1. PbAuHo (F-43m, No. 216): r²SCAN K_0 83 GPa